Simulation summary

* TiVMo₂S₈ in No. 2: r2SCAN+rVV10 density of states within about 0.4 eV of the Fermi energy 0.504 states/eV per atom, spin polarisation in the vicinity of the Fermi level 4.23 %, highest spin moment of any atom 1.047 μB
* Sc₄Ir₇Si₆ in No. 229, Hf replacing Sc, 1 in every 8 substituted: LAK density of states within about 0.4 eV of the Fermi energy 0.387 states/eV per atom